DFT results

* hydroxylated (-111) surface of monoclinic HfO$_{2}$ with terminal and bridging OH coverages of 2.3 and 2.3 nm⁻², respectively, reaction BuSH → SBu* + H* (by S-H scission; BuSH = butanethiol), simulation cell cross-section 1.31 nm²: rev-vdW-DF2//r2SCAN+rVV10 (remark: r2SCAN+rVV10 missed its lab check on barriers) activation energy from the adsorbed state 0.10 eV, TS energy relative to separated reactants -0.97 eV